First-principles data

With a collision-limit estimate on r2SCAN-D4//PBE0-D3(BJ), we obtain for the gas-phase reaction BBr3(SMe2) → BBr3 + Me2S (remark: not checked against measurements) a maximum possible log10 k∞ at 200 °C, k∞ in s⁻¹ of 9.6, a maximum possible log10 k∞ at 300 °C, k∞ in s⁻¹ of 11.1 and a maximum possible log10 k∞ at 400 °C, k∞ in s⁻¹ of 12.2.
With a collision-limit estimate on CCSD(T)//PBE0-D3(BJ), we obtain for the gas-phase reaction WI3 → WI2 + I (remark: not checked against measurements) a maximum possible log10 k∞ at 200 °C, k∞ in s⁻¹ of -15.4, a maximum possible log10 k∞ at 300 °C, k∞ in s⁻¹ of -9.7 and a maximum possible log10 k∞ at 400 °C, k∞ in s⁻¹ of -5.7.
With a collision-limit estimate on ωB97M(2)//PBE0-D3(BJ), we obtain for the gas-phase reaction Si3H8 → SiH2(SiH3) + SiH3 (remark: not checked against measurements) a maximum possible log10 k∞ at 200 °C, k∞ in s⁻¹ of -16.1, a maximum possible log10 k∞ at 300 °C, k∞ in s⁻¹ of -10.0 and a maximum possible log10 k∞ at 400 °C, k∞ in s⁻¹ of -5.8.
With a collision-limit estimate on ωB97M-V//PBE0-D3(BJ), we obtain for the gas-phase reaction Ru(C2Me2)(CO)4 → Ru(CO)4 + butyne (C2Me2: 2-butyne, butyne: 2-butyne) (remark: not checked against measurements) a maximum possible log10 k∞ at 200 °C, k∞ in s⁻¹ of 7.0, a maximum possible log10 k∞ at 300 °C, k∞ in s⁻¹ of 9.1 and a maximum possible log10 k∞ at 400 °C, k∞ in s⁻¹ of 10.5.